DFT results

the reaction cyclo[C(C(CH2)2)CH(O)CHC(CH)CHCH]* + O* → cyclo[C(C(CH2)2)CH(O)CHC(C)CHCH]* + OH* on Ru(0001) | harmonic transition-state theory on RPBE//rev-vdW-DF2 | log10 of the forward rate constant in s⁻¹ (200 °C, per site at unit coverages): -0.8 | log10 of the forward rate constant in s⁻¹ (300 °C, per site at unit coverages): 1.7 | log10 of the forward rate constant in s⁻¹ (400 °C, per site at unit coverages): 3.4 | log10 of the backward rate constant in s⁻¹ (300 °C, per site at unit coverages): 5.1
reaction MoHCp(CO)3* + H* → MoH(CO)3* + CpH* on Mo(110) | harmonic transition-state theory on optB88-vdW//rev-vdW-DF2 (remark: the same calculation in rev-vdW-DF2 missed its lab check on barriers; only an estimate, as no saddle converged; further bonds break past the saddle) | log10 of the forward rate constant in s⁻¹ (200 °C, per site at unit coverages): -23.1 | log10 of the forward rate constant in s⁻¹ (300 °C, per site at unit coverages): -16.6 | log10 of the forward rate constant in s⁻¹ (400 °C, per site at unit coverages): -12.1 | log10 of the backward rate constant in s⁻¹ (300 °C, per site at unit coverages): -12.0